DFT results

When TaOI2 in #12 is calculated with rev-vdW-DF2, the formation energy from the elements is -1.36 eV per atom.

We ran hybrid DFT (HSE06) on In2SiO5 in C2/c and found that its formation energy from the elements is -2.11 eV per atom.